Crystal, Space group, System, Method, Remark, Result
Ag-doped polar orthorhombic Hf0.5Zr0.5O2 (Pca2₁) with Ag on 6.25% of cation sites and charge-compensating vacancies on 4.69% of O sites, -, "cell relaxed to zero stress, single Hf15Zr15Ag2O61 SQS, all units switched together through Pbcm, oxygen penetrating the cation planes", HSE06 on r2SCAN+rVV10 geometries, not checked against measurements, ferroelectric switching energy barrier 191.4 meV per formula unit
tungsten monocarbide (WC), P-6m2, "F_i diffusion, fluorine substitutes for and ejects a lattice carbon atom during migration, within the (001) plane, where diffusion is slowest", r2SCAN+rVV10 + harmonic transition-state theory on rescaled r2SCAN geometries and vibrations, "not checked against measurements; a lower path may have been missed; most of the impurity would be trapped at vacancies, so a measured diffusivity would be lower", base-10 logarithm of the diffusivity D (m²/s) at 100 °C -55.0; base-10 logarithm of the diffusivity D (m²/s) at 400 °C -33.0; base-10 logarithm of the diffusivity D (m²/s) at 800 °C -22.8; activation energy for diffusion from the Arrhenius slope at 400 °C 3.65 eV; log₁₀[D₀/(m² s⁻¹)] at 400 °C -5.7
gas-phase acac/silyl exchange Ir(acac)(cod) + SiHCl3 → Ir(SiCl3)(cod) + Hacac, -, "Hacac: acetylacetone (enol), acac: acetylacetonate, cod: 1,5-cyclooctadiene", ωB97X-D3(BJ), -, "entropy of the singlet transition state for step 2 of 2 relative to the separated reactants at 298 K and 1 bar -173.5 J/(mol K); zero-point energy contribution to the transition-state enthalpy relative to the separated reactants (singlet pathway, step 2 of 2) -1.7 kJ mol⁻¹"
wz-BeO with a cation-site Mg concentration of 8.33%, -, "zero stress, single Be44Mg4O48 SQS, homogeneous polarization switching via the nonpolar h-BN-like phase", r2SCAN, -, "spontaneous polarisation along c, taken as half the switched charge 117.2 μC/cm2"
Br loss from MoO2Br2* to give MoO2Br* and Br* on the Si-terminated (112) facet of tetragonal-phase MoSi2 already carrying 8.1 Cl adatoms per nm², -, 1.24 nm² surface supercell, harmonic transition-state theory on RPBE//rev-vdW-DF2, "the layer has a lower arrangement that the search missed; the barrier may be far too high, as the path may not begin at the reactant's lowest pose; the saddle has no imaginary mode on a rigid slab; the surface itself rearranges; the layer rearranges into a higher form than its reference, and a lower one may exist; may include a further rebuilding of the surface; may be too fast, as any rise to the separated fragments isn't counted", decadic logarithm of the reactive sticking coefficient at 300 °C in the absence of blocking by the layer -37.2
interstitial B in the Ru(10-11) subsurface, -, "1.5 B/nm², most stable site at depth ≤ 2.15 Å", BEEF-vdW on rescaled rev-vdW-DF2 geometries, the same calculation in rev-vdW-DF2 missed its lab check on pure metals; a host atom moved far off its site, ΔE_abs for BH3(g) → B(abs) + 3/2 H2(g) (negative if exothermic) -0.67 eV; E − E(B on surface) 1.28 eV
H-elimination step cyclo[CCHCHCHCHCH]* → cyclo[CCCHCHCHCH]* + H* on an Rh(100) slab, -, -, optB88-vdW//rev-vdW-DF2, the same calculation in rev-vdW-DF2 missed its lab check, activation energy from the adsorbed reactant 0.49 eV
amorphous In-Ga-Zn oxide (In:Ga:Zn = 3:1:2), -, "O atom (bonded to 1 In, 1 Ga and 1 Zn; 2.63 Å from the defect) at two interstitial H from a split H2 (charge 0; as one H on metal and a hydroxyl; the metals nearest to either H are Zn at 1.6 Å, Zn at 1.9 Å, Ga at 2.3 Å, Zn at 2.5 Å and In at 2.7 Å)", r2SCAN, not checked against measurements; a learned potential made the glass; includes a lasting rearrangement of the glass; with the core hole its sign may differ, initial-state oxygen 1s core-electron binding energy minus its mean value in the film without defects 0.28 eV; initial-state O 1s core-level shift (CLS) from the same atom's binding energy in the pristine structure 0.14 eV